Calculated properties

* MgPd4Zn3 (P4/mmm): mBEEF density of states within about 0.4 eV of the Fermi level 0.242 states/eV per atom
* triclinic Ta<sub>3</sub>NbC (P-1, No. 2), neutral missing Ta atom (v<sub>Ta</sub>) (site 1 of 3), 30-atom supercell, elemental reference states: hybrid DFT (HSE06) (remark: doubtful: it includes the strain energy of another functional's geometry) defect formation energy 3.72 eV
* hexagonal GdCuO<sub>2</sub> (P6<sub>3</sub>/mmc, No. 194), Ce substituting for Gd (Ce<sub>Gd</sub>), 1 in every 8 substituted: DFT-PBEsol (remark: doubtful) net spin moment of the cell 49.76 μB, largest spin moment on one atom 6.774 μB
* cubic ZrTiMoPd (F-43m, No. 216): DFT-PBEsol lowest optical phonon at the zone centre (negative if imaginary) 174.6 cm⁻¹
* CdZn2SeTe2 (I-4m2), (100) surface, 6.4 Å film: hybrid DFT (HSE06) mean distance to the nearest neighbour 2.574 Å, distance between the film's outermost nuclei 4.860 Å, shortest distance between two atoms 2.428 Å
* rhombohedral UO<sub>2</sub>Cl<sub>2</sub> (R-3m, No. 166): LDA+U computed band gap 3.13 eV
* monoclinic YbTaO<sub>4</sub> (P2/c, No. 13), (010) face, 16.0 Å thin film: DFT-PBEsol (remark: 4f levels left out) electron affinity 3.72 eV
* Cs2AgCuO4 (Amm2): hybrid DFT (HSE06) volume 23.4 Å³ per atom
* tetragonal HfTi<sub>2</sub>V<sub>2</sub>N<sub>5</sub> (I4/mmm, No. 139), (110) face, 8.5 Å thin film: hybrid DFT (HSE06) computed band gap 0.00 eV
* tetragonal La<sub>3</sub>Si<sub>2</sub>C<sub>2</sub> (I4/mmm, No. 139), (100) face, 7.6 Å thin film: r2SCAN+SOC density of states within about 0.2 eV of the Fermi level 0.723 states/eV per atom
* tetragonal Pt<sub>9</sub>ZnIn<sub>2</sub> (P4/mmm, No. 123), neutral missing Pt atom (v<sub>Pt</sub>) (site 1 of 4), 24-atom supercell: hybrid DFT (HSE06) density of states within about 0.4 eV of the Fermi level 0.615 states/eV per atom
* BaSr2CrF8 (P-1): PBEsol+SOC (remark: doubtful) mean electron mass 6.98 electron masses
* tetragonal Sr<sub>8</sub>Sb<sub>5</sub>Te (I-4, No. 82): HISS density of states within about 0.4 eV of the Fermi level 0.492 states/eV per atom
* Ag2Ga2Te3Se (Fmm2): DFT (r2SCAN) energy of formation -0.35 eV per atom
* tetragonal Hf<sub>2</sub>IrSi<sub>2</sub> (P4/mbm, No. 127), (100) face, 9.3 Å thin film: DFT-PBEsol work function 4.03 eV
* tetragonal SrCu<sub>4</sub>Sn<sub>2</sub> (I4/mcm, No. 140), Eu substituting for Sr (Eu<sub>Sr</sub>), 1 in every 4 substituted: DFT-PBEsol density of states within about 0.4 eV of the Fermi level 0.510 states/eV per atom, spin polarisation near the Fermi level 43.20 %, net spin moment of the cell 6.949 μB, largest spin moment on one atom 6.815 μB
* Mn4Ir2Co4NiPdGa4 (I-42m): DFT-PBEsol net moment 1.12 μB per atom
* Hf2Zr2N3 (P-1), S substituting for N (next to 2 Hf and 4 Zr), 1 in 12: DFT (r2SCAN) lattice constant a 3.278 Å, lattice constant b 5.583 Å, lattice constant c 5.698 Å, mean distance from the doped site to its 6 nearest neighbours 2.445 Å, change in volume per atom 3.293 %
* Ge3Si (I-42d), neutral Si interstitial, 64-atom cell: vdW-DF2 computed widest gap near the Fermi level 0.292 eV, computed gap between filled and empty levels 0.000 eV
* orthorhombic CuGe<sub>2</sub>P<sub>3</sub> (Imm2, No. 44), (010) face, 11.3 Å thin film: DFT (LDA) (remark: doubtful: it includes the strain energy of another functional's geometry) surface energy 1.10 J/m²
* orthorhombic Sr<sub>2</sub>Zn<sub>3</sub> (Cmce, No. 64), (110) face, 7.4 Å thin film: DFT-PBEsol work function 2.76 eV
* cubic ZrPtIn (F-43m, No. 216), neutral missing In atom (v<sub>In</sub>), 24-atom supercell, elemental reference states: SCAN+rVV10 (remark: doubtful: it includes the strain energy of another functional's geometry) defect formation energy 3.04 eV
* monoclinic Ba<sub>4</sub>Sn<sub>3</sub>Ge<sub>9</sub> (Cm, No. 8): r2SCAN+SOC (remark: doubtful: it includes the strain energy of another functional's geometry) energy of mixing from BaGe3 and BaSn3 in the I4/mmm structure 3.440 meV/atom
* cubic AgBC<sub>4</sub>N<sub>4</sub> (P-43m, No. 215), Re substituting for Ag (Re<sub>Ag</sub>), 1 in every 4 substituted: DFT (LDA) net spin moment of the cell 2 μB, largest spin moment on one atom 0.982 μB
* monoclinic NbMo<sub>2</sub>S<sub>2</sub>Se<sub>4</sub> (Cm, No. 8), ultrathin sheet, 1 ML: r2SCAN+D3(BJ) mean distance to the nearest neighbour 2.479 Å, height between the outermost atoms 3.361 Å, lattice constant a 3.328 Å, lattice constant b 17.27 Å
* rhombohedral ZnMoF<sub>6</sub> (R-3, No. 148): GAM net moment 0.25 μB per atom
* trigonal Ge<sub>9</sub>Si<sub>2</sub>C (P3m1, No. 156), neutral missing Ge atom (v<sub>Ge</sub>) (site 2 of 9), 48-atom supercell: DFT (r2SCAN) density of states within about 0.4 eV of the Fermi level 0.144 states/eV per atom
* tetragonal CrRhNi<sub>2</sub> (P4/mmm, No. 123), Fe substituting for Cr (Fe<sub>Cr</sub>), 1 in every 8 substituted: OFR2 density of states within about 0.4 eV of the Fermi level 1.188 states/eV per atom, spin polarisation near the Fermi level 34.95 %, net spin moment of the cell 16.78 μB, largest spin moment on one atom 3.004 μB
* hexagonal Ti<sub>4</sub>SnC<sub>2</sub>P (P-6m2, No. 187), Sc substituting for Ti (Sc<sub>Ti</sub>) (site 2 of 2), 1 in every 16 substituted: DFT-PBEsol substitution energy 0.33 eV
* monoclinic Zr<sub>5</sub>NO<sub>2</sub> (C2/c, No. 15): r2SCAN+rVV10 volume 14.9 Å³ per atom
* TaRh6Pt5 (Cmmm), (010) surface, 5.8 Å film: hybrid DFT (HSE06) density of states within about 0.2 eV of the Fermi level 0.792 states/eV per atom
* trigonal HgGaTeI (P3m1, No. 156), ultrathin sheet, 3 layers thick: HSE06+D3 mean electron mass 0.13 electron masses